First-principles data

Compound & Symmetry & Case & Theory & Remark & Electronic DOS in a window of about ±0.4 eV centered on the Fermi energy [states/eV per atom] \\
\hline
C54 TiSi2 & Fddd & V substituting for Ti, 1 in 12 & r2SCAN meta-GGA & - & 0.332 \\
SnInO4 & I-4m2 & - & GGA-PBEsol & - & 1.057 \\
L12 Pd₃Ti & Pm3̄m, No. 221 & scandium at the titanium position (Sc_Ti), doped with 11.1% scandium & GGA-PBEsol & doubtful: the average over energy may be far from the value at the Fermi level itself, and can even change the other way & 0.481 \\
Au₂HfHgLi₂ & Cm, No. 8 & - & HSE06 hybrid DFT & - & 0.293 \\